Simulation summary

Calculations on orthorhombic KCuS in Pnma, no. 62 with r²SCAN+rVV10 yield a shear modulus of 4 GPa and a tensile modulus of 13 GPa.
With r²SCAN+U, we obtain for triclinic FeZrO₄ in P1, no. 1 a largest site-resolved magnetic moment of 3.87 μB, a saturation magnetization of 0.03 T and a min(E_non-FM) − EFM of -196 meV per magnetic atom.
With r²SCAN+U, we obtain for MnAlBO5 in Pnma a crystal density of 3.87 g/cm^3 and a decomposition energy ΔEd (compound minus competing phases) of 71 meV per atom.
With r²SCAN+U, we obtain for orthorhombic Cu₂Co₂O₃ in Amm2, no. 38 a largest site-resolved magnetic moment of 2.48 μB, a saturation magnetization of 0.00 T and a min(E_non-FM) − EFM of -40 meV per magnetic atom.
With r²SCAN+U, we obtain for Mg13Cd3Zn2Ni3O21 in Cm a crystal density of 5.21 g/cm^3 and a decomposition energy ΔEd (compound minus competing phases) of 47 meV per atom.
With r2SCAN, we obtain for Co2Hf2NbN5 in R-3m a cell volume per atom of 11.4 Å^3/atom.
With r²SCAN+rVV10, we obtain for monoclinic BiTa₂S₇ in P2₁/m, no. 11 a total magnetic moment per atom of 0.00 Bohr magnetons per atom.
Calculations on tetragonal LaMnAlO₄ in P4/nmm, no. 129 with r²SCAN+U yield a heat of formation of -3.09 eV per atom.
Calculations on tetragonal V₅Mn₄C₂ in I4/mmm, no. 139 with r2SCAN yield a total magnetic moment per atom of 0.37 Bohr magnetons per atom.
With r²SCAN+U, we obtain for triclinic Li₅Fe₄SiO₄(PO₄)₃ in P1, no. 1 a bulk modulus B0 of 61 GPa.
With r2SCAN, we obtain for cubic Y₄RhPt₆Ge₆ in Im3̄m, no. 229 a bulk modulus B0 of 141 GPa.
Calculations on Lu2V3Ge4 in Pnma (double counting: fixed, bands: pbesol, kelvin: 600) with PBEsol+DMFT at 600 K with a fixed double counting yield a share of the density of states projected onto magnetic ions at the poorer gap edge in dynamical mean-field theory (0 if there is no gap or a wide band sets it) of 0.00 %.